First-principles data

HSE06 run on AgAl3As2Se2 (C2) finished: enthalpy of formation = -0.6 eV per atom
r2SCAN run on TiGaSi (Cmcm) finished: enthalpy of formation = -0.5 eV per atom